Computed values

Formula & Symmetry & System & Theory & Work function [eV] \\
\hline
CePtCd & #189 & (0001) facet, outermost layer Pt$_{2}$Cd$_{3}$, subsurface Ce$_{3}$Pt & r2SCAN meta-GGA & 3.9 \\
orthorhombic Ba2InSe5Yb & #36 & (001) surface, terminated by Ba over Se & r2SCAN+rVV10 & 3.7 \\